* 4H-SiC (space group P6₃mc, no. 186), substitutional Ga impurity at the Si site neighboring a substitutional Mg impurity at the Si site, 4H polytype, charge -1, spin 1, on the hexagonal site of Si and the quasi-cubic site of Si, about C1 symmetry, nucleus: Si with 4 C at 1.85 to 1.89 Å, 5.02 Å from the atom with the most spin: HSE06 hybrid DFT (remark: the ground state is unsure; the isotropic part lacks core polarization) ²⁹Si HFC A_xx (principal value of smallest magnitude) 14.1 MHz, ²⁹Si A-tensor principal component of second-largest magnitude 14.3 MHz, largest-magnitude principal value of the ²⁹Si hyperfine tensor 14.9 MHz
* β-Si₃N₄, substitutional Pb impurity at the Si site, charge -1, spin 1/2, about Cs symmetry, nucleus: Si with 4 N at 1.65 to 1.76 Å, 3.04 Å from the atom with the most spin, mean of 2 alike: HSE06 hybrid DFT (remark: this charge is never the stable one; the isotropic part lacks core polarization) ²⁹Si HFC A_xx (principal value of smallest magnitude) 7.00 MHz, ²⁹Si A-tensor principal component of second-largest magnitude 8.82 MHz, largest-magnitude principal value of the ²⁹Si hyperfine tensor 9.57 MHz